Calculated properties

- NiFeSb in #160: PBEsol+U largest spin moment on one atom 3.318 μB
- MnSiO₄ in #65: LDA largest spin moment on one atom 2.440 μB
- In₄GaP₅ in #8, neutral In vacancy (V_In) (site 4 of 4), simulation box of 30 atoms: LDA largest spin moment on one atom 0.241 μB
- ReAg2Cl6 in R-3: vdW-DF-C09 largest spin moment on one atom 2.092 μB
- Ta₂VMoO₆ in #146: r2SCAN largest spin moment on one atom 2.181 μB
- cubic AlN in #216, neutral N self-interstitial (Nᵢ), simulation box of 54 atoms: PBEsol largest spin moment on one atom 0.430 μB
- tetragonal scheelite BiVO₄ in #88, substitutional Cl on the O site (Cl_O), 6.25% Cl doping: r2SCAN+rVV10 (remark: doubtful: differences from other cells or methods may come from unequal k-meshes, smearings or other settings) largest spin moment on one atom 0.685 μB
- CdMnCl4 in C2/m, sheet, 2 layers: r2SCAN largest spin moment on one atom 4.433 μB
- VSn4S10 in C2/m: LDA largest spin moment on one atom 0.955 μB
- O3-type NaCrS₂, (112̄0) surface plane, 8.8 Å thin film: r2SCAN+rVV10 largest spin moment on one atom 2.841 μB
- MnFeCl₄ in #12, 2D sheet, 2 layers thick: rev-vdW-DF2+U largest spin moment on one atom 4.615 μB
- Ge₃SiO₈ in #10, substitutional N on the O site (N_O) (site 3 of 4), 12.5% N doping: PBE (remark: doubtful) largest spin moment on one atom 0.583 μB
- BaCo₂As₂O₈ in #148: PBE largest spin moment on one atom 2.575 μB [expt.: ordered moment 2.9 μB (single crystal, for Co, 4.2 K, helimagnetic, moments in (001) plane, neutron diffraction)]
- Cr₂I₅Cl, 2D sheet: PBE largest spin moment on one atom 2.992 μB
- CrFeO₃ in #148: r2SCAN+rVV10 largest spin moment on one atom 3.760 μB
- TiSi₂C₃ in #119, neutral Ti vacancy (V_Ti), simulation box of 54 atoms: r2SCAN largest spin moment on one atom 0.233 μB